When NH3-covered Ir(100) (surface cell area 1.19 nm²) is calculated with harmonic free energies on rev-vdW-DF2 (remark: rough, and ignores reactions), the equilibrium coverage (200 °C, under 10 Pa of NH3) is 0.8 per nm², the equilibrium coverage (300 °C, under 10 Pa of NH3) is 0.8 per nm² and the equilibrium coverage (400 °C, under 10 Pa of NH3) is 0.0 per nm².